Al2GaN4Sc (space group Pm) by mBJ => conduction-band effective mass 0.34 m₀
MgSe3Sr2 (space group Immm) by LAK (remark: doubtful) => conduction-band effective mass 0.42 m₀
Al3As3InSb (space group Pm) by DFT-LDA => conduction-band effective mass 0.07 m₀
Mg2Se2TeZn (space group I-4m2) by HSE06 hybrid DFT => conduction-band effective mass 0.18 m₀